β-Al$_{0.75}$In$_{0.25}$GaO$_3$/β-Al$_{0.75}$In$_{0.5}$Ga$_{0.75}$O$_3$ interface, (010) orientation, at the in-plane lattice constant of β-Al$_{0.75}$In$_{0.5}$Ga$_{0.75}$O$_3$ | a dielectric-dependent hybrid+SOC (remark: this method failed a lab check: barrier for holes) | hole barrier from the first layer into the second: 0.00291 eV